AuIn$_{2}$Ga (No. 160) by DFT-PBEsol -> cell volume per atom 23 Å³/atom
LaCo$_{3}$Cu$_{2}$ (No. 191) by DFT-r2SCAN -> cell volume per atom 15 Å³/atom